Compound; Symmetry; System; Theory; Remark; Result
amorphous In-Ga-Zn oxide (In:Ga:Zn = 3:1:1); -; "In atom (bonded to 5 O; to 6 O without the defect; 2.56 Å from the defect) at an O vacancy holding two H (charge 0; as two H on metals; the missing O was bonded to 4 In; nearest metals In at 2.1 Å, In at 2.2 Å, In at 2.4 Å, In at 2.6 Å and In at 3.8 Å)"; r2SCAN meta-GGA; "such values missed their lab check, which had only other elements; a learned potential made the glass; the structure isn't a minimum in HSE06"; "¹¹⁵In quadrupolar coupling constant C_Q -191 MHz; electric field gradient asymmetry parameter 0.67"
zinc-blende Si0.5Ge0.5; -; Ni on the Si site, an ordered alloy, charge -2, spin 1, about C3v symmetry, nucleus: Ni with 4 Ge at 2.33 Å, part of the defect and with the most spin; HSE06 hybrid DFT; "transition-metal guests' couplings missed their lab check; much of the isotropic part may be the PAW potential's error; the orbital term is left out, and may be large"; ⁶¹Ni isotropic hyperfine coupling constant a_iso 22.8 MHz
Cu; Fm-3m; interstitial H paired with Co substituting for Cu, 108-atom host supercell; RPBE on rescaled r²SCAN geometries; not checked against measurements; E_bind for the most energetically favourable geometry found (positive if bound) 0.179 eV
Al; Fm-3m; vacancy-trapped sulfur, vacancies in thermal equilibrium, S2 partial pressure of 1 bar, neglecting compound formation; PBEsol on rescaled r²SCAN geometries; "not checked against measurements; beyond the dilute limit, so only a formal value"; "log₁₀ solubility of S (S/host atomic ratio) at 100 °C 1.5; log₁₀ solubility of S (S/host atomic ratio) at 400 °C -0.5; log₁₀ solubility of S (S/host atomic ratio) at 800 °C -1.4"
Mo3Si; Pm-3n; Cr on the Si site; PBEsol on r²SCAN geometries; -; Cr magnetic moment 0.99 Bohr magnetons
cubic Sc2O3; -; Al–H defect pair (Al_Sc–H_i), charge +1, C1 symmetry, local vibrational mode: the highest of 3, mainly a stretch of O-H; PBEsol at r²SCAN's lattice; rough, as the stretch pulls hard on its neighbours; ν_harm 2934 cm^-1
Mg-doped zinc-blende ZnS (41.7% of cations replaced); -; fully relaxed Zn28Mg20S48 supercell, one special quasi-random structure; HSE06 on r²SCAN+rVV10 geometries; this method missed its lab check; calculated Eg (counting any defect levels) 3.82 eV
hydroxylated α-Al2O3(0001), with 15.3 bridging OH per nm²; -; "band of the bend of OH bonded to two Al (the 6th highest in wavenumber of 7 such; 3 modes per cell) at the reacting site before the step O-H* + (O)2MoF4* → (O)3MoF3* + HF (earlier: MoF6 binds at O-H and loses F as HF, then the grafted group loses F as HF to another O-H), 1.4 nm² cell"; DFT (PBEsol); "not checked against measurements; less sure, as it couples to atoms that were held; rough, from few k-points"; per-cell infrared absorption intensity summed over x and y in the surface plane 480 km/mol